First-principles data

V_N near the Si₃N₄/Al₀.₂₅Ga₀.₇₅N interface on the polar faces of Al₀.₂₅Ga₀.₇₅N, 2.3 Å into the amorphous Si3N4 from interface 2, the N face, (000-1), of Al0.25Ga0.75N against Si3N4, at a site bonded to 3 Si | HSE06 (remark: one site in one model; a metastable level; the glass itself may hold the carrier; a nearby site is lower; a lower state of another sort isn't counted; the defect moves or rebonds away from this site; this method missed its lab check) | +1/0 CTL relative to the Al₀.₂₅Ga₀.₇₅N VBM: 3.04 eV | (+1/0) charge transition level below the CBM of Al₀.₂₅Ga₀.₇₅N: 0.68 eV | (+1/0) charge transition level above the a-Si₃N₄ VBM: 2.46 eV | (+1/0) charge transition level below the CBM of amorphous Si₃N₄: 1.98 eV